Calculated properties

compound; system; theory; remark; E_TS − E_IS, with the reactants adsorbed separately as the initial state [eV]
CHC(O)O* + O* -> CC(O)O* + OH* on Mo (110); -; optB88-vdW//rev-vdW-DF2; the same calculation in rev-vdW-DF2 missed its lab check; 1.49
reaction Ir(CH2CHCHCH2)(Cp)* + H* → Ir(CH2CHCHCH2)* + CpH* on Ir(111); -; rev-vdW-DF2; "this method missed its lab check; the path may rise further; only an estimate, as no saddle converged"; 1.06
surface reaction Al(CH3)2Cl* + TiBr4* → Al(CH3)2BrCl* + TiBr3* on the Al-terminated γ-TiAl(110) surface; -; optB88-vdW//rev-vdW-DF2; "the same calculation in rev-vdW-DF2 missed its lab check; the program warned about an electronic state; close to its periodic image, so may depend on the cell's size; only an estimate, as no saddle converged; further bonds break past the saddle"; 1.04
Al(C2H5)3Cl* + TaCl4* → Al(C2H5)2Cl* + Ta(C2H5)Cl4* on Al3Ta(110) (Al termination); -; r2SCAN+rVV10//rev-vdW-DF2; "the same calculation in rev-vdW-DF2 missed its lab check; the program warned about an electronic state; the surface itself rearranges"; 1.76
reaction Ru(tmm)* + O* → Ru* + CH2C(CH2)CH2O* on Ru(10-15); tmm: trimethylenemethane; r2SCAN+rVV10//rev-vdW-DF2; "the same calculation in rev-vdW-DF2 missed its lab check; only an estimate, as no saddle converged"; 2.45
CHCHCHO* + O* -> CCHCHO* + OH* on Cu (111); -; rev-vdW-DF2; this method missed its lab check; 0.95
reaction SiI* + H* → HI* + Si* on Si-terminated ZrSi2(021) (axes c < a < b); -; rev-vdW-DF2; "this method missed its lab check; a lower path, on which other bonds change too, may exist; only an estimate, as no saddle converged"; 1.62
the reaction Ti(CH3)2* + H* → Ti(CH3)* + CH4* on Si-terminated C49-TiSi2(021) (axes a < c < b); -; rev-vdW-DF2; "this method missed its lab check; a bond is so stretched that an adsorbate may be little more than its pieces; the barrier may be far too high, as the path may not begin at the reactant's lowest pose; the path may not begin at the reactant's pose"; 1.11
CHCHCHCHC* + O* -> CCHCHCHC* + OH* on Rh (111); -; rev-vdW-DF2; this method missed its lab check; 1.39
CH2CC* + O* -> CHCC* + OH* on Ni (111); -; optB88-vdW//rev-vdW-DF2; the same calculation in rev-vdW-DF2 missed its lab check; 1.37
surface step NbBr5* + H* ⟶ NbBr4* + HBr* on NbSi2(10-12) terminated by Si; -; r2SCAN+rVV10//rev-vdW-DF2; "the same calculation in rev-vdW-DF2 missed its lab check; a lower path, on which other bonds change too, may exist; probably too high; only an estimate, as no saddle converged; further bonds break past the saddle"; 1.63
conversion of adsorbed Al(C2H5)2 and adsorbed IrF6 into adsorbed Al(C2H5)2F and adsorbed IrF5 on Al/Ir-terminated IrAl(110); -; RPBE//rev-vdW-DF2; "the surface itself rearranges; the top lies below the separated reactants or products"; -0.03
the reaction Mo(N(CH3)2)4* + H* → Mo(N(CH3)2)3* + HN(CH3)2* on Si-terminated tetragonal MoSi2(112); -; optB88-vdW//rev-vdW-DF2; "the same calculation in rev-vdW-DF2 missed its lab check; the path may rise further; only an estimate, as no saddle converged"; 0.80